InAlP2 (space group P-4m2), Re on Al's site by DD-RSH-CAM => d_NN(Re–P) at q = -1 2.31 angstrom, Re dopant offset from the lattice site at q = -1 0.13 angstrom
Si(100)-p(2×2) (clean, buckled dimers), band of the rock of CH3 bonded to Si (mixed with the antisymmetric Si-C stretch of CH3 bonded to Si; the 3rd highest in wavenumber of 3 such; 2 modes per cell) at the reacting site after the step SiMe3Cl → SiMe3* + Cl*, in-plane cell area of 1.2 nm² by rev-vdW-DF2 (remark: the product may have lower forms) => harmonic vibrational frequency (intensity-weighted average) 684 cm^-1
non-crystalline Ga-Zn oxide of metal composition Ga:Zn = 2:1, O atom (bonded to 1 Ga and 2 Zn at 1.84 to 1.96 Å), defect-free quenched configuration #5 by DFT (r2SCAN) (remark: such values missed their lab check; a learned potential made the glass) => ¹⁷O NMR quadrupolar coupling parameter C_Q 3.61 MHz, EFG asymmetry parameter η 0.52
alpha-Al2O3, point defect Ir_Al, charge -2, spin 1, about C3 symmetry, nucleus: O with 4 Al at 1.80 to 2.08 Å, 4.25 Å from the atom with the most spin, mean of 3 alike by hybrid DFT (HSE06) (remark: this charge is never the stable one) => ¹⁷O A-tensor eigenvalue of smallest magnitude -1.92 MHz, intermediate-magnitude principal value of the ¹⁷O hyperfine tensor -1.99 MHz, principal component of A(¹⁷O) with the largest absolute value -2.80 MHz, core-polarisation term of the isotropic ¹⁷O HFCC 0.11 MHz
OSG (SiCOH) with one methyl group per Si atom (modeled as Si22C22O33H66), reaction Si-O + H2S → Si-SH + H-O of one molecule with one Si-O bond, product state for one representative 1.63 Å bond, attacked Si coordinated to 3 O and 1 C, leaving O coordinated to 2 Si at 133° to that bond by r2SCAN+rVV10 (remark: the glass is a bond-switching model) => separation between the Si under attack and the departing O 3.29 angstrom, internuclear distance r between the attacked silicon and the sulfur of the attacking molecule 2.14 angstrom, distance between the S of the molecule and the transferred H 2.39 angstrom, O(leaving)–H(transferred) distance 0.97 angstrom
Mg-Mo codoped zincblende GaN with 6.25% and 2.08% of the cations replaced, respectively, zero pressure, one Ga44Mg3MoN48 SQS by r2SCAN+rVV10 => Bader charge of Ga (average) 1.65 e, Bader charge of Mg (average) 1.69 e, Bader charge of Mo (average) 2.25 e, Bader charge of N (average) -1.66 e
gaseous Hf(SiMe3)Cl3, name: trichloro(trimethylsilyl)hafnium by binary-encounter-Bethe (BEB) theory on G0W0 levels//ωB97X-D3(BJ) (remark: not checked against measurements) => 10 eV total electron ionisation (EI) cross-section 0.265 Å², 12 eV total electron ionisation (EI) cross-section 0.915 Å², 15 eV total electron ionisation (EI) cross-section 4.27 Å², 20 eV total electron ionisation (EI) cross-section 11.3 Å², 30 eV total electron ionisation (EI) cross-section 20.4 Å², 50 eV total electron ionisation (EI) cross-section 26.9 Å²
Ni(111) with 1.2 F per nm² on its terrace, etch step *Ni + *F → NiF(g) (the Ni is an adatom, and takes F from the terrace), 0.83 nm² cell by rev-vdW-DF2//r2SCAN+rVV10 (remark: not checked against measurements; the open-shell product is less sure) => ΔE_r for forming the separated products 3.00 eV, desorption energy of the volatile product 3.16 eV
OH-terminated 4H-SiC(0001) (one OH per surface Si atom), band of the Si-O stretch of O bonded to Hf and Si (one mode per cell) at the reacting site after the step O-H* + Hf(NMe2)4 → O-Hf(NMe2)3* + HNMe2, in-plane cell area of 1.0 nm² by r2SCAN+rVV10 (remark: an idealized termination; the product may have lower forms) => mean length of the bonds involved in the stretch 1.609 angstrom, longitudinal Cartesian force constant between the bonded atoms 28.3 eV/Å², contribution of the assigned motion to the band 59 %
amorphous Ga-Zn oxide (Ga:Zn = 1:5), Ga atom (bonded to 4 O; 2.86 Å from the defect) at interstitial H (charge -1; as H on metal; nearest metals Zn at 1.7 Å, Zn at 1.7 Å, Ga at 2.9 Å, Zn at 3.2 Å and Zn at 3.2 Å) by HSE06 on r2SCAN geometries (remark: such values missed their lab check; a learned potential made the glass; usually not the lowest form at this charge; the sign means little, as η is near 1) => gallium-71 quadrupolar coupling C_Q 16.0 MHz
VSi2 (space group P6222), free-standing 0.41 nm thick (10-11) film, 9 atomic layers, both faces Si-terminated and cut 0.60 Å above the next Si layer, 300 K, current along [11-2-3] by RPBE on rescaled r2SCAN geometries (remark: not checked against measurements) => ballistic electrical conductance per unit width with a rigid -0.2 eV shift of the Fermi level 2.10 G₀/nm, ballistic electrical conductance per unit width with a rigid -0.1 eV shift of the Fermi level 1.44 G₀/nm, ballistic electrical conductance per unit width with a rigid +0.1 eV shift of the Fermi level 0.912 G₀/nm, ballistic electrical conductance per unit width with a rigid +0.2 eV shift of the Fermi level 1.44 G₀/nm
reaction Ir(EtCp)(chd)(g) + 39/2 O3(g) → Ir(s) + C6H6(g) + 7 CO2(g) + 39/2 O2(g) + 11/2 H2O(g), chd: 1,3-cyclohexadiene by ωB97M(2) with measured sublimation enthalpies (remark: the same calculation in ωB97M-V missed its lab check) => Δ_rH(298 K) -78.05 eV
amorphous InGaZnO4 generated with a cooling rate of 270 K/ps, random O atom, in the absence of defects by LAK with a full core hole on r2SCAN geometries (remark: such values missed their lab check; a learned potential made the glass) => mean O K-edge NEXAFS onset of the 7 sites having 1 In, 1 Ga and 2 Zn as bonded neighbours (threshold of 0.25 Mb, spectra broadened by 1 eV and calibrated to the experimental peak of ZnO) 532.20 eV, mean O K-edge leading-edge position at 0.25 Mb for the 5 sites with 1 In and 3 Zn in the first coordination shell (1 eV broadening, calibrated to the experimental ZnO peak position) 531.74 eV, E_centroid (O K-edge XAS, 528–548 eV, 1 eV broadening, calibrated to expt. ZnO peak, avg. of 64 sites) 538.45 eV, O K-edge absorption centroid (528–548 eV, 1 eV broadening, calibrated to the measured ZnO peak, minimum over 64 sites) 537.90 eV, centroid energy E_c of the O K-edge X-ray absorption spectrum (integration window 528–548 eV, 1 eV broadening, measured ZnO peak as energy calibrant, largest value for 64 sites) 538.95 eV
interstitial H in amorphous In-Ga-Sn-Zn oxide (In:Ga:Sn:Zn = 2:1:1:2), 145-atom sample no. 6, Fermi level at the conduction band minimum, against ½H2 by hybrid DFT (HSE06) (remark: a learned potential made the glass; not checked against measurements; includes a lasting rearrangement of the glass) => energy of formation at the most favourable site as a hydroxyl group with two neighbouring trapped electrons (charge -1) 0.31 eV
HfN (space group Fm-3m), Ge migration by the vacancy mechanism, on Hf's site, paired with a vacancy of Hf, rich limits set by the pure elements or spontaneous vacancies, ignoring other compounds by PBEsol on r2SCAN geometries (remark: the same calculation in r2SCAN missed its lab check; diffusion in real samples may be far faster) => activation energy of diffusion with equilibrium vacancies, Hf-rich 5.24 eV, activation energy of diffusion with equilibrium vacancies, N-rich 3.34 eV
c-In2O3, Sn_In–Mg_In pair, charge +1, spin 1/2, on the In site with 6 O at a mean 2.18 Å and the In site with 6 O at a mean 2.19 Å, about C1 symmetry, nucleus: Mg with 6 O at 2.09 to 2.24 Å, part of the defect, 2.09 Å from the atom with the most spin by hybrid DFT (HSE06) (remark: the isotropic part lacks core polarization) => principal value of A(²⁵Mg) with the lowest magnitude 3.46 MHz, principal value of A(²⁵Mg) with the second-largest magnitude 4.16 MHz, largest-magnitude ²⁵Mg A-tensor eigenvalue 4.24 MHz